formula, space group, system, method, remark, result
amorphous AlN, -, "reaction Al-N + H2S → Al-SH + H-N of one molecule with one Al-N bond, at one 1.81 Å bond picked for a low transition state and for a low product, with the attacked Al bonded to 4 N, and the leaving N to 4 Al at angles of 86°, 109° and 126° to the bond", r2SCAN+rVV10, a learned potential made the glass; other bonds change too; the attacked bond doesn't fully break, ZPE of the transition state minus that of the free gas and the empty glass 0.06 eV; ZPE correction to ΔE_rxn (relative to the separated gas molecule and glass) 0.21 eV
interstitial H in amorphous Ga-Zn oxide (Ga:Zn = 1:5), -, mean over samples, HSE06 + transition-state theory with r2SCAN prefactors, "a learned potential made the glass; the activation energy is too high, to judge by measurements", "log10 of the defect diffusivity in cm²/s, charge +1, 100 °C -18.4"
corundum (Al₂O₃), -, "Be dopant on an Al site, charge +2, spin 3/2, about C3 symmetry, nucleus: Al with 6 O at 1.85 to 1.97 Å, 1.92 Å from the atom with the most spin, mean of 3 alike", r2SCAN on HSE06 geometries, "the sign means little, as η is near 1", quadrupole coupling constant C_Q(²⁷Al) -2.77 MHz
"hydroxylated α-cristobalite SiO₂(101) (single silanols, 4.9 OH/nm²)", -, "reaction Ta-O-H* + ZnEt2 → Ta-O-ZnEt* + C2H6 (next cycle's ligand exchange; following O-H* + TaCl5 → O-TaCl4* + HCl and then O-TaCl4* + H2O → O-TaCl3(OH)* + HCl and then O-TaCl3(OH)* + H2O → O-TaCl2(OH)2* + HCl and then O-TaCl2(OH)2* + H2O → O-TaCl(OH)3* + HCl and then O-TaCl(OH)3* + H2O → O-Ta(OH)4* + HCl; the grafted Ta is bonded to one O and one OH of the surface), 1.63 nm² cell", transition-state theory on rev-vdW-DF2//r2SCAN+rVV10, r2SCAN+rVV10 missed its lab check on barriers, log10 of the number of barrier crossings per second per free site from the gas at 1 Torr and 200 °C 3.8; log10 of the number of barrier crossings per second per free site from the gas at 1 Torr and 300 °C 3.1; log10 of the number of barrier crossings per second per free site from the gas at 1 Torr and 400 °C 2.7; log10 of the first-order rate constant in s⁻¹ for barrier crossing from the adsorbed state at 100 °C 10.0; log10 of the first-order rate constant in s⁻¹ for barrier crossing from the adsorbed state at 200 °C 10.5; log10 of the first-order rate constant in s⁻¹ for barrier crossing from the adsorbed state at 300 °C 10.8
an adlayer of OH on Al-terminated D023-ZrAl3(110), -, 1.47 nm² cell, r2SCAN+rVV10//rev-vdW-DF2, not checked against measurements; the surface itself rearranges; lies above a mixture of thinner and denser layers in rev-vdW-DF2, "average formation energy per adsorbate at a coverage of 8.2 nm⁻², relative to gas-phase H₂O and H₂ -1.57 eV"
the reaction Ru(CH3)Cp(CO)2* → Ru(CH3)Cp(CO)* + CO* on Ru(0001) precovered with 7.5 CO per nm², -, 1.59 nm² cell, rev-vdW-DF2, -, ruthenium-carbon distance in the activated complex (bond being broken) 2.59 angstrom; magnitude of the imaginary frequency at the transition state in the rigid-slab approximation 85 1/cm; Bader charge on the adsorbate in the transition state (net) -0.24 e; ZPE correction to the forward barrier -0.02 eV
monoclinic HfO₂, -, "pair made of an interstitial H atom and the O self-interstitial, net spin 1 μB at charge +2 and 0 μB at charge +1, in a metastable form at charge +2", HSE, the pair isn't bound at some charges; one charge is only metastable; the host itself traps this carrier about as well, charge-state transition level (2+/1+) referenced to the VBM 0.01 eV; charge-state transition level (2+/1+) under the CBM 5.71 eV
the gas-phase ligand exchange BCl2CH2CH3 + Zn(C2H5)2 → BCl(CH2CH3)2 + Zn(C2H5)Cl, -, -, ωB97M-V//ωB97X-D3(BJ), not checked against measurements, H(TS) − H(separated reactants) at 298 K on the singlet (S = 0) surface 6.0 kJ/mol
amorphous In-Zn oxide (In:Zn = 5:1), -, "O atom (bonded to 3 In and 1 Zn at 2.02 to 2.19 Å), defect-free, quenched sample 6", r2SCAN with semicore states, such values missed their lab check; a learned potential made the glass, ¹⁷O quadrupolar coupling constant C_Q -1.61 MHz
WOF₄ on Si-terminated tetragonal WSi₂(112) with 4.8 CH₃ nm⁻² preadsorbed, -, 1.24 nm² cell, rev-vdW-DF2, this method missed its lab check on clean surfaces; it binds differently on the clean surface, adsorption energy relative to that on the clean surface (positive = destabilized) 0.20 eV
4H-SiC, -, "Ta dopant on a Si site, 4H polytype, charge 0, spin 1/2, on the quasi-cubic site of Si, about C1 symmetry, nucleus: C with 3 Si at 1.87 to 1.88 Å and 1 Ta at 2.12 Å, 2.12 Å from the atom with the most spin", r2SCAN on HSE06 geometries, not fully relaxed, spin-up minus spin-down electron count in the atom's Voronoi cell 0.032 electrons
isolated Ti adatom on H-covered Si(111) (H bound 1:1 to the top-layer Si atoms), -, including any reaction with the surface, rev-vdW-DF2, "the same calculation in r2SCAN+rVV10 missed its lab check; it reacts with the surface, and a lower structure may well be missing", "−E_ads, relative to the free atom (positive for stable adsorption) 3.37 eV"
interstitial H near the interface of amorphous Al2O3 on ZnO(11-20), -, "2.3 Å into the ZnO from interface 1, bonded to 1 O at charge +1, bonded to 2 Zn at charge -1", HSE, one site in one model; one charge is only metastable; this method missed its lab check, defect level (+1/-1) above E_V of a-Al₂O₃ 3.15 eV; (+1/-1) charge transition level below the CBM of amorphous Al₂O₃ 2.29 eV
"Pbcn-phase HfO₂ with Nd substituting 6.25% of the cations, compensated by O vacancies at 1.56% of O sites", -, "clamped to the polar phase's (111) plane at +2% biaxial strain, in its own lowest orientation, one quasi-random Hf30Nd2O63 cell", HSE06 on r2SCAN+rVV10 geometries, not checked against measurements; 4f levels left out, "offset of the highest occupied level from that of the polar Pca2_1 film, aligned at the anions -0.18 eV; anion-aligned conduction band edge, with the polar Pca21 film's conduction band edge as zero -0.18 eV"
2H-MoTe₂, #194, Ni dopant on a Mo site, r2SCAN+rVV10, -, "net atomic charge of Ni from Bader analysis, defect charge state +2 0.06 e; net atomic charge of Ni from Bader analysis, defect charge state +1 0.06 e"
"Si₀.₅Ge₀.₅(100)-(2×1) with one H on each dimer atom, then O added at 19.6 per nm²", -, "recoil ejection of OH from the surface, kick along the outward normal to the group OH as a whole, which has 1 O-Si bond to the surface and whose O lies 1.43 Å below the highest atom, 1.22 nm² cell at 0 K", RPBE on r2SCAN geometries, not checked against measurements, unrelaxed removal energy of neutral OH (all atoms fixed) 5.47 eV